First-principles data

CsLaTe2O8 in No. 164 by MACE-MPA-0 (machine-learned potential) (remark: without LO-TO splitting) → top optical phonon 832 cm-1